DFT results

crystal; symmetry; method; remark; formation energy [eV per atom]
As2CSi; Pmn2_1; HSE06+D3(BJ); doubtful: it includes the strain energy of another functional's geometry; 0.57